DFT results

formula & symmetry & case & method & remark & result & observed \\
\hline
TiNi2AuZn2 & P4mm & -2.4% biaxial strain in the (100) plane, other dimensions held & DFT-PBE & doubtful & energy relative to the unstrained cell 15.53 meV/atom & - \\
orthorhombic Lu-Hf-Zr compound LuHf₂Zr & Pmm2, No. 25 & - & DFT-PBEsol & without LO-TO splitting & top optical phonon 154 cm-1 & - \\
alpha-moly disilicide & - & uniaxially strained by +0.8% along [110] & PBEsol+SOC & - & density of states within about 0.2 eV of the Fermi level 0.087 states/eV per atom & - \\
rhombohedral GePb₄SeTe₄ & R3m, No. 160 & +1.6% equibiaxial strain in (0001) & MACE-MPA-0 (machine-learned potential) & - & volume 33.3 Å³/atom & - \\
GaAl2PAs2 & I-4m2 & - & PBE0@PBE & - & calculated band gap 2.68 eV & - \\
HfTiSi4 & Amm2 & -3.6% biaxial strain in the (010) plane & MACE-MPA-0 (machine-learned potential) & - & volume 14.6 Å³/atom & - \\
Ge5Si2C & P3m1 & - & GFN1-xTB (tight binding) & - & volume 20.9 Å³/atom & - \\
cubic cobalt monoaluminide (CoAl) & P2₁3, No. 198 & +3% equibiaxial strain in (111) & DFT-PBEsol & - & lattice constant a 4.601 Å; density 5.870 g/cm³; mean distance to the nearest neighbour 2.389 Å; shortest distance from Al to its first shell of neighbours 2.347 Å; longest distance from Al to its first shell of neighbours 2.913 Å; strain normal to the (111) plane -2.373 % & unstrained CoAl (B2, Pm-3m): density 6.14 g/cm³ (from lattice parameters) \\
2D layered caesium antimony iodide & - & +2.4% biaxial strain parallel to (0001), zero out-of-plane strain & DFT-PBE & - & energy relative to the unstrained cell 2.812 meV/atom; mean in-plane stress, positive in tension 0.365 GPa & - \\
face-centered cubic zirconium & - & - & DFT-r2SCAN & - & density 6.479 g/cm³; mean distance to the nearest neighbour 3.210 Å; lattice constant a 4.539 Å; shortest distance from Zr to another atom 3.210 Å & Zr (P63/mmc): density 6570 kg/m³ (300 K) \\
SrMg2N2 & P4mm & -0.5% uniaxial strain along [100] & DFT (LDA) & - & calculated band gap 1.18 eV & - \\
rhombohedral yttrium monoaluminate (YAlO₃) & R3, No. 146 & - & PBE0@PBE & - & calculated band gap 6.60 eV & - \\
orthorhombic AsGa₂P & Pmn2₁, No. 31 & +2% equibiaxial strain in (001) & HSE06@PBE & - & calculated smallest direct gap 1.598 eV & GaP0.5As0.5 (alloy, F-43m): smallest direct gap 2.04 eV (polycrystal, 1e+17 carriers per cm³, 300 K, electroreflectance) \\
tetragonal rubidium potassium mercury fluoride (RbKHg₂F₆) & P4/mmm, No. 123 & - & DFT-PBEsol & - & volume 18.6 Å³/atom & - \\
Si5CGe4 & R3m & +1% uniaxial strain along [0001] & DFT-PBEsol & - & density of states within about 0.2 eV of the Fermi level 0.102 states/eV per atom; energy relative to the unstrained cell 1.133 meV/atom; uniaxial stress, positive in tension 1.913 GPa & - \\
RbNa5S6 & Amm2 & +3% biaxial strain in the (010) plane & DFT-PBEsol & - & mean electron mass 0.38 m_e & - \\
α-PbO2-type germanium(IV) oxide & - & - & HSE06@PBE & - & calculated smallest direct gap 3.626 eV & GeO2 (rutile, P42/mnm): band gap 4.6 eV \\
cadmium dichloride (CdCl₂) & - & freestanding sheet & DFT-PBE & - & mean in-plane Young's modulus of the sheet 24.11 N/m & - \\
orthorhombic CO₆Sn₂ & C222, No. 21 & pressurized to 12 GPa & DFT-PBE & - & volume 13.4 Å³/atom & - \\
rhombohedral chromium vanadium oxide (CrVO₃) & R32, No. 155 & -2% equibiaxial strain in (0001) & PBE+U & - & net moment 0.00 μB/atom & - \\
orthorhombic lead zirconium hafnium oxide (Pb₂ZrHfO₆) & Pmm2, No. 25 & - & PW91 & - & calculated smallest direct gap 2.534 eV & - \\
orthorhombic scandium bismuth aluminum oxide (ScBi₂AlO₆) & Imm2, No. 44 & - & DFT-r2SCAN & - & calculated band gap 2.00 eV & - \\
monoclinic yttrium scandium indium nitride (Y₃Sc₂In₃N₈) & Cm, No. 8 & +1% equibiaxial strain in (010) & DFT-r2SCAN & - & volume 13.3 Å³/atom & - \\
HfSTe & - & freestanding sheet & DFT-PBEsol & - & lowest optical phonon at the zone centre (negative if imaginary) 90.66 cm⁻¹ & - \\